Relaxed structures from a DFT study of interstitial O near the interface of Al2O3 on Ge(001)

They can include metastable forms and reference structures, such as a clean host or a free molecule. Learned potentials proposed many of the starting structures, and made any amorphous part.

A periodic cell (Al52Ge96H4O91), relaxed in r2SCAN:
243
Lattice="11.3521 0 0 0 11.3521 0 0.9681 0.4424 29.8057" pbc="T T T"
O 8.556 8.631 0.096
Ge 4.933 10.576 0.437
Ge 2.037 1.97 0.549
Ge 4.406 4.217 0.5
Ge 7.485 1.421 0.583
Ge 10.589 4.905 0.747
Ge 1.084 6.553 0.826
Ge 7.438 7.396 0.836
Ge 9.862 9.66 0.861
Ge 3.298 0.307 1.923
Ge 6.024 2.928 1.905
Ge 0.281 3.056 1.93
Ge 3.082 5.739 1.964
Ge 5.823 8.804 1.959
Ge 8.763 0.064 2.111
Ge 8.828 5.836 2.127
Ge 0.229 8.47 2.094
Ge 1.718 10.128 3.249
Ge 4.457 7.273 3.333
Ge 10.247 1.558 3.365
Ge 7.316 4.411 3.396
Ge 4.633 1.611 3.475
Ge 1.747 4.323 3.474
Ge 7.326 10.025 3.509
Ge 10.167 7.233 3.631
Ge 0.324 0.15 4.78
Ge 8.781 2.975 4.788
Ge 5.919 5.874 4.789
Ge 3.069 8.693 4.77
Ge 5.968 0.143 4.893
Ge 3.156 2.952 4.896
Ge 0.299 5.756 4.882
Ge 8.753 8.671 4.962
Ge 1.685 7.253 6.245
Ge 4.511 10.064 6.239
Ge 1.718 1.532 6.278
Ge 7.399 1.565 6.276
Ge 4.546 4.436 6.256
Ge 10.203 4.361 6.258
Ge 7.332 7.221 6.303
Ge 10.231 10.116 6.259
Ge 8.822 0.163 7.699
Ge 0.271 2.96 7.674
Ge 5.963 2.999 7.668
Ge 3.117 5.839 7.668
Ge 8.792 5.794 7.671
Ge 0.261 8.656 7.671
Ge 5.923 8.667 7.683
Ge 3.126 11.464 7.687
Ge 4.546 1.556 9.096
Ge 10.228 1.569 9.125
Ge 1.691 4.403 9.088
Ge 7.396 4.384 9.096
Ge 4.522 7.249 9.095
Ge 10.194 7.227 9.108
Ge 1.69 10.062 9.081
Ge 7.37 10.081 9.096
Ge 5.992 0.171 10.538
Ge 3.079 2.942 10.508
Ge 8.794 2.971 10.533
Ge 5.975 5.831 10.459
Ge 11.635 5.818 10.536
Ge 3.085 8.648 10.494
Ge 8.77 8.651 10.529
Ge 11.661 11.496 10.498
Ge 4.551 4.398 11.814
Ge 10.24 4.351 11.949
Ge 4.497 10.085 11.867
Ge 10.216 10.118 11.883
Ge 1.674 1.525 12.003
Ge 7.424 1.569 12.011
Ge 7.336 7.216 11.951
Ge 1.686 7.277 11.967
Ge 3.163 5.781 13.247
Ge 5.925 3.049 13.304
Ge 8.814 5.782 13.321
Ge 5.856 8.674 13.296
Ge 11.613 8.771 13.349
Ge 3.131 11.437 13.389
Ge 8.937 11.52 13.415
Ge 11.541 2.868 13.458
Ge 1.795 4.316 14.635
Ge 7.341 10.093 14.599
Ge 4.646 1.496 14.721
Ge 4.463 7.209 14.746
Ge 10.183 7.307 14.679
Ge 7.446 4.321 14.775
Ge 1.634 10.158 14.915
Ge 10.117 1.626 15.156
Ge 11.756 5.883 15.826
Ge 6.442 0.495 15.982
Ge 6.251 6.059 15.977
Ge 8.55 8.58 16.019
Ge 3.104 2.795 16.098
Ge 2.77 8.362 16.148
Ge 7.926 2.473 16.388
Ge 0.566 0.44 16.57
O 7.455 7.243 16.667
O 1.484 7.062 16.823
H 11.036 5.191 16.997
O 1.766 1.912 17.087
O 6.382 3.127 17.381
O 9.097 9.506 17.369
H 5.924 11.518 17.37
O 3.577 9.123 17.464
O 3.584 3.547 17.642
O 5.77 5.845 17.708
O 8.705 2.313 18.079
O 11.721 10.997 18.09
O 6.476 9.158 18.192
Al 5.251 4.221 18.392
Al 6.6 7.346 18.53
Al 1.842 3.146 18.57
Al 0.99 6.752 18.584
Al 4.781 9.171 18.682
O 1.689 5.085 18.809
Al 7.056 2.413 19
O 11.41 3.059 18.985
Al 8.344 9.373 18.976
O 5.776 1.287 19.241
O 1.269 8.316 19.201
O 10.748 6.198 19.328
O 8.139 7.574 19.377
Al 11.699 9.775 19.385
Al 9.872 2.216 19.548
O 5.063 7.67 19.564
O 6.615 3.965 19.717
O 4.366 4.756 19.828
O 10.058 9.165 19.822
O 4.451 10.389 19.921
Al 11.203 4.575 20.043
O 7.706 10.657 20.043
O 2.487 3.006 20.228
Al 6.019 11.286 20.217
Al 2.713 4.926 20.333
Al 9.782 7.436 20.311
O 8.107 1.889 20.384
O 10.263 0.688 20.56
O 9.788 3.721 20.714
O 1.353 10.687 20.708
Al 5.632 4.406 21.129
O 2.972 6.577 21.073
Al 3.095 10.467 21.089
O 1.066 4.983 21.287
Al 4.548 7.494 21.262
Al 8.548 11.657 21.354
Al 11.613 0.431 21.666
Al 8.442 3.091 21.659
O 5.658 6.102 21.694
O 11.172 7.402 21.698
O 8.779 6.979 21.808
Al 2.735 2.375 21.867
Al 1.407 6.646 21.9
O 3.453 0.64 22.022
O 3.515 8.987 22.006
O 6.257 11.493 21.996
O 4.588 3.27 22.062
O 6.229 8.486 22.078
O 0.972 1.883 22.329
O 7.275 4.19 22.341
Al 7.076 6.957 22.273
O 8.842 1.632 22.621
O 8.494 10.32 22.664
Al 10.051 7.119 23.034
Al 4.909 0.585 23.074
Al 6.751 9.843 23.078
O 11.255 10.89 23.18
O 2.592 3.233 23.49
O 1.722 6.764 23.565
Al 4.31 3.438 23.81
Al 3.842 9.053 23.764
O 7.395 6.413 23.94
O 5.118 10.358 23.883
Al 0.911 2.687 24.047
Al 9.729 10.24 23.966
Al 7.111 4.562 24.095
O 10.409 5.794 24.196
O 10.011 8.46 24.176
O 4.842 1.811 24.328
Al 8.887 1.8 24.35
O 10.311 2.894 24.443
O 4.433 7.583 24.381
O 5.307 4.753 24.529
O 7.38 2.736 24.571
O 2.597 10.031 24.639
Al 1.049 10.913 24.569
Al 0.809 5.938 24.691
O 7.137 9.072 24.768
O 1.323 1.235 25.072
O 0.918 4.255 25.147
O 9.038 11.515 25.06
Al 9.943 4.432 25.353
Al 4.907 6.328 25.432
Al 7.653 7.439 25.359
O 11.286 10.021 25.625
O 8.169 4.699 25.656
Al 10.72 8.216 25.925
Al 5.195 1.467 26.075
O 12.039 6.964 26.128
Al 6.394 9.925 26.193
O 6.578 11.698 26.216
Al 7.343 3.219 26.321
O 9.07 7.548 26.386
Al 3.249 10.163 26.363
O 3.735 0.596 26.478
O 6.345 6.87 26.457
O 2.804 3.124 26.667
O 3.78 5.898 26.729
Al 2.14 1.471 26.779
O 8.602 2.125 26.835
O 5.713 2.957 26.841
Al 8.337 11.621 26.827
Al 0.958 3.898 26.921
O 4.864 9.576 26.918
O 10.484 4.153 27.013
O 2.717 8.539 26.984
O 7.872 9.802 27.213
O 1.732 10.992 27.248
Al 2.149 6.849 27.277
O 10.218 0.468 27.524
O 11.951 2.248 27.467
Al 11.38 10.437 27.451
Al 3.484 4.374 27.649
Al 10.169 2.456 27.736
O 10.685 8.848 27.652
O 1.795 5.112 27.883
Al 8.957 8.585 27.925
Al 6.373 6.811 28.267
Al 3.881 8.624 28.434
O 9.139 11.496 28.524
O 6.168 5.176 28.847
O 7.99 7.393 28.902
H 5.577 10.512 28.863
O 2.563 1.38 29.01
O 2.55 7.343 28.985
Al 2.155 11.046 29.022
O 5.253 7.806 29.059
H 10.988 5.1 29.171
O 11.796 10.691 29.289
O 9.559 2.749 29.372
O 3.945 3.766 29.397
O 3.329 9.936 29.468
O 7.071 0.936 29.732

A periodic cell (Al52Ge96H4O91), relaxed in r2SCAN:
243
Lattice="11.3521 0 0 0 11.3521 0 0.9681 0.4424 29.8057" pbc="T T T"
O 8.612 8.63 0.116
Ge 5.007 10.552 0.383
Ge 2.064 1.973 0.531
Ge 4.393 4.282 0.46
Ge 7.465 1.423 0.667
Ge 10.599 4.888 0.755
Ge 1.088 6.548 0.82
Ge 7.488 7.391 0.884
Ge 9.893 9.692 0.898
Ge 3.365 0.314 1.877
Ge 0.303 3.04 1.931
Ge 5.975 2.958 1.89
Ge 3.079 5.749 1.975
Ge 5.837 8.793 1.953
Ge 0.269 8.484 2.084
Ge 8.761 0.063 2.176
Ge 8.872 5.836 2.163
Ge 1.774 10.133 3.228
Ge 4.479 7.264 3.336
Ge 10.28 1.549 3.383
Ge 7.341 4.394 3.387
Ge 4.645 1.605 3.48
Ge 1.764 4.312 3.478
Ge 7.328 10.003 3.534
Ge 10.213 7.245 3.641
Ge 0.367 0.14 4.777
Ge 8.805 2.966 4.793
Ge 5.941 5.857 4.785
Ge 3.099 8.693 4.77
Ge 5.985 0.141 4.903
Ge 3.172 2.945 4.903
Ge 0.33 5.755 4.888
Ge 8.775 8.659 4.973
Ge 1.713 7.254 6.249
Ge 4.528 10.066 6.248
Ge 1.739 1.526 6.287
Ge 7.421 1.562 6.282
Ge 4.564 4.431 6.258
Ge 10.221 4.364 6.257
Ge 7.352 7.207 6.306
Ge 10.257 10.115 6.256
Ge 8.846 0.161 7.7
Ge 0.287 2.959 7.674
Ge 5.983 2.997 7.671
Ge 3.14 5.839 7.672
Ge 8.811 5.788 7.678
Ge 0.281 8.654 7.671
Ge 5.943 8.663 7.682
Ge 3.145 11.462 7.698
Ge 4.566 1.555 9.1
Ge 10.245 1.571 9.128
Ge 1.709 4.403 9.087
Ge 7.413 4.382 9.101
Ge 4.542 7.249 9.099
Ge 10.213 7.226 9.109
Ge 1.705 10.06 9.085
Ge 7.391 10.078 9.094
Ge 6.012 0.169 10.539
Ge 3.096 2.943 10.507
Ge 8.81 2.971 10.537
Ge 5.993 5.831 10.463
Ge 11.652 5.818 10.536
Ge 3.101 8.648 10.497
Ge 8.788 8.649 10.529
Ge 11.678 11.496 10.5
Ge 4.564 4.4 11.815
Ge 10.255 4.354 11.95
Ge 4.513 10.086 11.868
Ge 10.231 10.118 11.882
Ge 1.691 1.528 12.001
Ge 7.44 1.569 12.013
Ge 7.352 7.218 11.954
Ge 1.7 7.277 11.969
Ge 3.177 5.783 13.248
Ge 5.935 3.048 13.305
Ge 8.829 5.787 13.325
Ge 5.87 8.676 13.299
Ge 11.624 8.772 13.35
Ge 3.145 11.44 13.389
Ge 8.953 11.52 13.412
Ge 11.558 2.872 13.454
Ge 1.806 4.322 14.636
Ge 7.354 10.1 14.598
Ge 4.653 1.501 14.726
Ge 4.47 7.216 14.748
Ge 10.193 7.314 14.686
Ge 7.446 4.335 14.772
Ge 1.642 10.166 14.911
Ge 10.127 1.636 15.144
Ge 11.766 5.887 15.828
Ge 6.455 0.505 15.98
Ge 6.254 6.068 15.985
Ge 8.555 8.588 16.023
Ge 3.111 2.802 16.101
Ge 2.775 8.37 16.145
Ge 7.932 2.488 16.364
Ge 0.573 0.452 16.561
O 7.455 7.255 16.67
O 1.492 7.071 16.822
H 11.047 5.192 16.997
O 1.776 1.917 17.087
O 6.364 3.131 17.383
O 9.089 9.524 17.372
H 5.957 11.526 17.376
O 3.582 9.13 17.461
O 3.583 3.559 17.647
O 5.777 5.851 17.718
O 8.706 2.343 18.043
O 11.717 11.006 18.077
O 6.469 9.166 18.201
Al 5.249 4.229 18.401
Al 6.596 7.355 18.539
Al 1.856 3.158 18.572
Al 0.997 6.771 18.584
Al 4.774 9.178 18.69
O 1.696 5.104 18.813
Al 7.042 2.41 18.977
O 11.422 3.079 18.966
Al 8.333 9.384 18.977
O 1.272 8.337 19.197
O 5.761 1.295 19.274
O 10.752 6.221 19.318
O 8.14 7.587 19.373
Al 11.696 9.79 19.378
Al 9.877 2.246 19.507
O 5.057 7.677 19.573
O 6.617 3.955 19.737
O 4.37 4.772 19.838
O 10.055 9.183 19.825
O 4.437 10.392 19.929
Al 11.207 4.597 20.024
O 7.691 10.671 20.046
O 2.497 3.015 20.231
Al 6 11.289 20.244
O 8.125 1.887 20.323
Al 2.713 4.943 20.339
Al 9.779 7.448 20.314
O 10.292 0.713 20.517
O 9.77 3.752 20.662
O 1.359 10.701 20.697
Al 5.626 4.417 21.146
O 2.962 6.599 21.081
Al 3.09 10.474 21.104
Al 8.613 0.317 21.296
O 1.063 4.985 21.282
Al 4.548 7.508 21.277
Al 11.63 0.458 21.642
Al 8.404 3.132 21.581
O 5.644 6.113 21.716
O 11.155 7.39 21.703
O 8.76 6.982 21.799
Al 2.744 2.393 21.879
Al 1.393 6.642 21.91
O 3.528 9.013 22.042
O 6.177 11.419 22.045
O 3.435 0.631 22.066
O 4.583 3.274 22.076
O 6.219 8.496 22.071
O 0.973 1.909 22.315
O 7.272 4.225 22.336
Al 7.067 6.967 22.298
O 8.809 1.671 22.54
O 8.527 10.337 22.601
Al 10.022 7.1 23.038
Al 6.794 9.858 23.024
Al 4.865 0.542 23.146
O 11.237 10.914 23.138
O 2.588 3.245 23.505
O 1.717 6.738 23.574
Al 4.312 3.431 23.831
Al 3.794 9.035 23.808
Al 9.729 10.238 23.945
Al 0.894 2.702 24.04
O 7.403 6.457 23.969
O 5.123 10.335 24.042
Al 7.115 4.603 24.097
O 10.383 5.766 24.18
O 10.011 8.453 24.156
Al 8.853 1.844 24.25
O 4.827 1.798 24.358
O 10.285 2.893 24.405
O 4.434 7.579 24.396
O 5.305 4.754 24.534
Al 0.987 10.942 24.548
O 7.359 2.758 24.554
O 2.514 10.023 24.619
Al 12.128 5.914 24.684
O 7.198 9.123 24.702
O 8.984 11.568 24.95
O 1.295 1.25 25.053
O 0.867 4.236 25.166
Al 9.927 4.404 25.365
Al 7.63 7.509 25.414
Al 4.883 6.31 25.451
O 11.177 10.072 25.578
O 8.157 4.706 25.656
Al 10.737 8.251 25.914
Al 6.1 9.934 25.922
Al 5.166 1.437 26.113
O 11.985 6.936 26.108
O 6.558 11.632 26.218
Al 7.295 3.247 26.312
O 6.322 6.822 26.446
O 9.085 7.614 26.409
Al 3.071 10.151 26.368
O 3.678 0.581 26.473
O 2.754 3.126 26.673
O 3.706 5.9 26.709
Al 8.38 11.702 26.68
Al 2.101 1.474 26.767
O 5.678 2.937 26.845
O 4.664 9.532 26.799
O 8.492 2.147 26.895
Al 0.882 3.857 26.951
O 10.425 4.06 27.026
O 2.545 8.539 27.013
O 1.63 11.017 27.23
Al 2.068 6.838 27.281
O 7.077 9.199 27.309
Al 11.232 10.55 27.44
O 9.993 0.414 27.519
O 11.926 2.196 27.498
O 8.283 10.033 27.496
Al 3.407 4.393 27.644
Al 10.127 2.281 27.748
O 10.808 8.841 27.662
O 1.716 5.1 27.886
Al 9.11 8.5 28.017
Al 6.411 6.925 28.26
Al 3.826 8.622 28.39
O 6.181 5.265 28.843
H 5.551 10.51 28.829
O 2.582 1.379 29.005
O 2.583 7.274 28.983
O 8.079 7.337 28.968
O 5.227 7.856 29.042
Al 2.095 11.062 29
H 10.951 5.057 29.203
O 11.732 10.8 29.311
O 9.594 2.593 29.414
O 3.934 3.801 29.375
O 3.26 9.932 29.427
O 7.302 0.745 29.656

A periodic cell (Al52Ge96H4O91), relaxed in r2SCAN:
243
Lattice="11.3521 0 0 0 11.3521 0 0.9681 0.4424 29.8057" pbc="T T T"
Ge 5.021 10.579 0.416
Ge 2.069 1.978 0.537
Ge 4.402 4.31 0.503
O 9.019 8.18 0.512
Ge 7.394 1.481 0.731
Ge 10.608 4.937 0.806
Ge 9.819 9.752 0.811
Ge 1.05 6.657 0.862
Ge 7.5 7.335 0.888
Ge 3.346 0.291 1.896
Ge 0.324 3.069 1.939
Ge 5.941 2.993 1.975
Ge 3.067 5.811 1.964
Ge 5.922 8.832 1.961
Ge 0.222 8.615 2.098
Ge 8.746 0.098 2.163
Ge 8.81 5.75 2.204
Ge 4.524 7.289 3.323
Ge 1.795 10.112 3.28
Ge 10.298 1.554 3.378
Ge 4.619 1.592 3.502
Ge 1.785 4.343 3.478
Ge 7.338 4.35 3.485
Ge 10.189 7.255 3.591
Ge 7.362 10.031 3.564
Ge 0.381 0.142 4.787
Ge 8.827 2.932 4.839
Ge 5.948 5.868 4.81
Ge 3.142 8.689 4.79
Ge 5.988 0.146 4.921
Ge 3.166 2.957 4.915
Ge 0.316 5.778 4.862
Ge 8.796 8.656 4.98
Ge 1.719 7.252 6.239
Ge 1.735 1.538 6.298
Ge 7.425 1.548 6.313
Ge 4.567 4.436 6.27
Ge 10.237 4.375 6.261
Ge 7.361 7.221 6.319
Ge 4.546 10.065 6.272
Ge 10.268 10.115 6.264
Ge 3.149 0.116 7.701
Ge 8.852 0.144 7.718
Ge 0.291 2.968 7.686
Ge 5.989 3.001 7.682
Ge 3.134 5.837 7.676
Ge 8.82 5.792 7.681
Ge 0.295 8.654 7.671
Ge 5.957 8.665 7.704
Ge 4.572 1.555 9.107
Ge 10.248 1.57 9.131
Ge 1.715 4.401 9.1
Ge 7.422 4.385 9.105
Ge 4.543 7.245 9.101
Ge 10.224 7.226 9.111
Ge 1.713 10.061 9.088
Ge 7.402 10.07 9.117
Ge 6.017 0.167 10.545
Ge 3.103 2.939 10.515
Ge 8.813 2.968 10.54
Ge 5.996 5.829 10.464
Ge 11.657 5.816 10.541
Ge 3.106 8.645 10.499
Ge 8.8 8.64 10.54
Ge 11.682 11.494 10.5
Ge 4.572 4.396 11.818
Ge 4.517 10.081 11.87
Ge 10.239 10.115 11.885
Ge 1.694 1.522 12.004
Ge 7.444 1.566 12.017
Ge 10.259 4.349 11.95
Ge 7.357 7.21 11.956
Ge 1.705 7.275 11.97
Ge 3.181 5.778 13.247
Ge 5.941 3.044 13.307
Ge 8.832 5.777 13.323
Ge 5.875 8.669 13.297
Ge 11.63 8.768 13.35
Ge 3.148 11.432 13.389
Ge 8.956 11.512 13.412
Ge 11.558 2.864 13.454
Ge 1.809 4.312 14.63
Ge 7.359 10.089 14.597
Ge 4.659 1.491 14.721
Ge 4.478 7.207 14.745
Ge 10.197 7.305 14.679
Ge 7.459 4.32 14.774
Ge 1.648 10.154 14.912
Ge 10.133 1.619 15.146
Ge 11.769 5.878 15.819
Ge 6.458 0.492 15.976
Ge 6.263 6.055 15.974
Ge 8.562 8.575 16.019
Ge 3.112 2.788 16.089
Ge 2.781 8.358 16.143
Ge 7.947 2.466 16.362
Ge 0.573 0.432 16.56
O 7.46 7.243 16.668
O 1.496 7.059 16.818
H 11.046 5.187 16.99
O 1.773 1.904 17.078
O 6.377 3.123 17.373
O 9.1 9.501 17.374
H 5.954 11.51 17.367
O 3.577 9.124 17.463
O 3.583 3.543 17.635
O 5.779 5.838 17.705
O 8.707 2.314 18.055
O 11.715 10.996 18.084
O 6.476 9.154 18.194
Al 5.252 4.213 18.378
Al 6.599 7.339 18.523
Al 1.844 3.137 18.555
Al 0.99 6.752 18.573
Al 4.779 9.166 18.679
O 1.685 5.081 18.799
Al 7.048 2.401 18.971
O 11.412 3.052 18.966
Al 8.334 9.365 18.973
O 5.764 1.284 19.242
O 1.262 8.316 19.193
O 10.746 6.199 19.316
O 8.136 7.567 19.375
Al 11.69 9.772 19.375
Al 9.874 2.213 19.517
O 5.057 7.661 19.555
O 6.621 3.947 19.726
O 4.368 4.756 19.811
O 10.051 9.163 19.829
O 4.445 10.379 19.923
Al 11.202 4.572 20.018
O 7.694 10.649 20.043
O 2.484 2.998 20.214
Al 6.007 11.283 20.216
O 8.11 1.869 20.341
Al 2.712 4.917 20.317
Al 9.778 7.429 20.305
O 10.274 0.683 20.537
O 9.77 3.727 20.674
O 1.349 10.68 20.701
Al 5.618 4.405 21.119
O 2.966 6.569 21.061
Al 3.087 10.459 21.088
O 1.061 4.963 21.271
Al 4.542 7.488 21.252
Al 8.574 11.652 21.315
Al 8.408 3.103 21.596
Al 11.617 0.427 21.654
O 5.65 6.096 21.694
O 11.169 7.379 21.695
O 8.769 6.976 21.806
Al 2.716 2.382 21.862
Al 1.403 6.619 21.894
O 3.43 0.638 22.023
O 4.55 3.29 22.046
O 3.506 8.979 22.011
O 6.218 11.47 22.002
O 6.215 8.479 22.059
O 0.958 1.886 22.322
O 7.253 4.172 22.347
Al 7.066 6.951 22.277
O 8.836 1.647 22.56
O 8.493 10.334 22.648
Al 10.044 7.107 23.028
Al 6.737 9.851 23.035
Al 4.875 0.572 23.083
O 11.25 10.888 23.17
O 2.561 3.251 23.494
O 1.736 6.703 23.557
Al 4.285 3.461 23.789
Al 3.817 9.034 23.772
O 7.392 6.399 23.945
Al 9.732 10.225 23.946
O 5.094 10.348 23.905
Al 0.889 2.683 24.041
Al 7.1 4.552 24.104
O 10.395 5.786 24.194
O 10.031 8.454 24.156
O 4.803 1.831 24.304
Al 8.892 1.809 24.268
O 10.294 2.894 24.426
O 4.42 7.573 24.402
O 5.293 4.749 24.536
O 7.391 2.706 24.575
O 2.558 10.014 24.633
Al 1.016 10.907 24.581
Al 12.152 5.915 24.69
O 7.12 9.07 24.706
O 9.068 11.55 25.02
O 1.296 1.234 25.063
O 0.851 4.233 25.179
Al 9.942 4.426 25.348
Al 7.618 7.458 25.351
Al 4.881 6.317 25.463
O 11.222 10.048 25.64
O 8.163 4.661 25.668
Al 10.698 8.199 25.93
Al 5.143 1.48 26.046
O 12.02 6.952 26.106
Al 6.309 9.953 26.073
O 6.533 11.727 26.077
Al 7.34 3.169 26.321
O 9.019 7.642 26.373
Al 3.207 10.156 26.357
O 3.69 0.606 26.461
O 6.332 6.869 26.463
O 2.673 3.105 26.742
O 3.726 5.872 26.736
Al 8.276 11.593 26.679
Al 2.068 1.436 26.781
O 5.703 2.941 26.829
O 8.583 2.051 26.922
O 4.829 9.582 26.869
Al 0.89 3.848 26.953
O 10.423 4.171 27.047
O 2.687 8.528 26.983
O 7.778 9.885 27.11
O 1.697 10.983 27.226
Al 2.088 6.853 27.298
O 11.769 2.143 27.441
Al 11.344 10.392 27.493
Al 3.384 4.385 27.679
O 10.735 8.757 27.658
Al 10.065 2.56 27.824
O 9.789 11.355 27.803
O 1.707 5.109 27.892
Al 8.953 8.776 27.905
Al 6.436 6.869 28.282
Al 3.865 8.611 28.418
O 6.313 5.242 28.93
O 8.013 7.588 28.906
H 5.637 10.489 28.858
O 9.339 10.485 28.946
O 2.535 1.416 28.984
O 2.536 7.336 28.997
O 5.238 7.798 29.034
Al 2.183 11.066 29.006
H 10.992 5.134 29.236
O 11.848 10.717 29.274
O 3.961 3.809 29.374
O 3.368 9.961 29.421
O 9.524 2.668 29.462
O 7.167 0.925 29.666
